Computed values

InNaRbKF6 (F-43m)
functional: PBEsol
remark: doubtful: the cell and its end members may not have kept one structure
ΔH_mix relative to Rb2NaInF6 (Fm-3m) and K2NaInF6 (Fm-3m): 0.634 meV per atom